{"compound": "V_Si near the HfO2/Si(001) interface", "system": "1.6 Å into the Si from interface 2, the lower (001) face of Si against HfO2, at a site bonded to 4 Si", "method": "DFT-r2SCAN", "remark": "one site in one model; the defect moves or rebonds away from this site; includes a wider rearrangement of the stack; not converged with the cell's size; the same calculation in HSE06 missed its lab check", "+2/+1 CTL with respect to the VBM of Si [eV]": 0.13}
{"compound": "interstitial H near the interface of Si2N2O on Si(001)", "system": "1.0 Å into the Si from interface 1, bonded to 1 Si at charge +1, bonded to 1 Si at charge -1", "method": "DFT-HSE06", "remark": "one site in one model; one charge is only metastable; includes a wider rearrangement of the stack; its depth differs with its charge; this method missed its lab check", "+1/-1 CTL with respect to the VBM of Si [eV]": 2.04, "distance of the (+1/-1) trap level below E_C of Si [eV]": -0.91, "ε(+1/-1) − E_VBM, a-Si2N2O [eV]": 3.54, "(+1/-1) charge transition level below the CBM of amorphous Si2N2O [eV]": 1.47}
{"compound": "interstitial H near the interfaces of HfO2 on an interfacial SiO2 layer on Si(110)", "system": "1.8 Å into the amorphous SiO2 from interface 1, the upper (110) face of Si against SiO2, bonded to 1 O at charge +1, bonded to 1 Hf + 1 Si at charge -1", "method": "TASK", "remark": "one site in one model; a metastable level in HSE06; the H stays a proton, with its electrons on the stack's own atoms; the same calculation in HSE06 missed its lab check", "+1/0 CTL with respect to the VBM of Si [eV]": 0.97}
{"compound": "a Si vacancy with added H near the interface of Si3N4 on Si(001)", "system": "3.8 Å into the Si from interface 1", "method": "DFT-r2SCAN", "remark": "one site in one model; one charge is only metastable; a broken-symmetry spin state; the same calculation in HSE06 missed its lab check", "-1/-2 CTL with respect to the VBM of Si [eV]": 0.88}
{"compound": "regular Si-Si bond with an added N atom near the SiO2/Si(001) interface", "system": "0.2 angstroms inside the SiO2 (amorphous) from interface 2", "method": "DFT-HSE06", "remark": "one site in one model; its rebonding leaves an atom further out short of a bond; this method missed its lab check", "0/-1 CTL with respect to the VBM of Si [eV]": 1.03}
{"compound": "regular Si-Si bond with added 2 F near the interface of Si4O5N2 on Si(001)", "system": "0.1 angstroms inside the Si4O5N2 (amorphous) from interface 2", "method": "DFT-r2SCAN", "remark": "one site in one model; one charge is only metastable; the same calculation in HSE06 missed its lab check", "+2/0 CTL with respect to the VBM of Si [eV]": -0.74}
{"compound": "Al2O3/Si(001) interface with a nearby oxygen vacancy", "system": "1.0 Å into amorphous Al2O3 from interface 2, the lower Si(001) face against Al2O3, site bonded to 2 Al + 1 Si", "method": "HISS", "remark": "one site in one model; a metastable level in HSE06; a lower structure may be missing; the same calculation in HSE06 missed its lab check", "+2/+1 CTL with respect to the VBM of Si [eV]": 0.08}
{"compound": "interstitial H near the interface of ZrO2/SiO2 on Si(001)", "system": "2.0 Å into the amorphous ZrO2 from interface 3, the second interface of SiO2 with ZrO2, bonded to 1 O at charge +1, bonded to 2 Zr at charge -1", "method": "DFT-HSE06", "remark": "one site in one model; not converged with the cell's size; its depth differs with its charge; this method missed its lab check", "+1/-1 CTL with respect to the VBM of Si [eV]": 0.49, "distance of the (+1/-1) trap level below E_C of Si [eV]": 0.64, "ε(+1/-1) − E_VBM, a-ZrO2 [eV]": 3.75, "(+1/-1) charge transition level below the CBM of amorphous ZrO2 [eV]": 1.31, "ε(+1/-1) − E_VBM, a-SiO2 [eV]": 4.34, "(+1/-1) charge transition level below the CBM of amorphous SiO2 [eV]": 3.14}